Calculated properties

beryllium carbonate (#19) | r2SCAN | mean atomic volume 10 Å³/atom
InAg6Sm (No. 225) | r2SCAN | mean atomic volume 20 Å³/atom